Simulation summary

Calculations on a substrate-free HfO$_{2}$ film with a thickness of 3 cation layers, cut parallel to the (111) plane of the polar Pca21 crystal (polar axis along c, 4 O per surface replaced by 2 F each, per 45 Å² cell) with HSE06 on r2SCAN+rVV10 geometries (remark: this method missed its lab check; it may have no barrier to the lower form; only metastable; the k-mesh can miss a band edge) yield an ionisation energy (from the bulk band edge, polarization's positive face) of 10.24 eV and an ionisation energy (from the bulk band edge, polarization's negative face) of 10.94 eV.

Calculations on a substrate-free Hf$_{0.5}$Zr$_{0.5}$O$_{2}$ film 6 cation layers thick, cut parallel to the (-111) plane of the monoclinic P21/c crystal (Hf and Zr in alternate planes, bare, doped with 1 N for O and 1 F for O per 44 Å² cell, dopants in the middle layers) with r2SCAN+rVV10 (remark: not checked against measurements; the k-mesh can miss a band edge) yield an ionisation energy (face with the higher vacuum level) of 6.88 eV, an ionisation energy (face with the lower vacuum level) of 6.75 eV, an electron affinity (face with the higher vacuum level) of 2.96 eV, an electron affinity (face with the lower vacuum level) of 2.83 eV and a calculated band gap (counting any surface states) of 3.92 eV.

Calculations on an unsupported (01-11)-oriented slab of 6 cation layers from the P-3m1 hexagonal polymorph of La$_{2}$O$_{3}$ (ε$_{∥}$ = +2% (biaxial), both faces clean, (hkl) in the 3.9 × 3.9 × 6.1 Å setting) with one-shot HSE06 on r2SCAN+rVV10 orbitals and geometries (remark: this method missed its lab check; the k-mesh can miss a band edge) yield an ionisation energy (from the bulk band edge, mean of both faces) of 5.79 eV.

With r2SCAN+rVV10, we obtain for a substrate-free ZrO$_{2}$ film 6 cation layers thick, cut parallel to the (001) plane of the monoclinic P21/c crystal (dopants in the second cation layer: 1 Ge for Zr in a bare 2×1 cell of 54 Å²) (remark: not checked against measurements; the k-mesh can miss a band edge) an ionisation energy (face near the dopants) of 8.08 eV, an ionisation energy (far face) of 7.94 eV, an electron affinity (face near the dopants) of 3.99 eV, an electron affinity (far face) of 3.85 eV and a calculated band gap (counting any surface states) of 4.09 eV.

With r2SCAN+rVV10, we obtain for a substrate-free ZrO$_{2}$ film 6 cation layers thick, cut parallel to the (001) plane of the monoclinic P21/c crystal (2×1 cell, bare, doped with 1 N for O and 1 F for O per 54 Å² cell, dopants in the second cation layer) (remark: not checked against measurements; the k-mesh can miss a band edge) an ionisation energy (face near the dopants) of 7.82 eV, an ionisation energy (far face) of 7.83 eV, an electron affinity (face near the dopants) of 3.87 eV, an electron affinity (far face) of 3.88 eV and a calculated band gap (counting any surface states) of 3.95 eV.

Calculations on a substrate-free film of 10 cation planes cut parallel to (110) from a halite-type AlN crystal (Fm-3m) (2×2 supercell, 2 H$_{2}$O adsorbed on each surface per 46 Å² cell) with r2SCAN+rVV10 (remark: not checked against measurements; sensitive to the arrangement of H; the k-mesh can miss a band edge) yield an ionisation energy (mean of both faces) of 3.90 eV, an electron affinity (mean of both faces) of 1.23 eV and a calculated band gap (counting any surface states) of 2.67 eV.